1. Al on Si's site with added H near the interface of nitrided SiO2 on 4H-SiC(11-20), 2.1 Å from interface 1, 4H-SiC side: TASK (remark: one site in one model; shallow levels aren't counted; its depth differs with its charge) stable charge across the gap of 4H-SiC 0.00 e